indium gallium antimonide In2GaSb3 (P3m1) by PBE+D3(BJ) → bulk modulus 44 GPa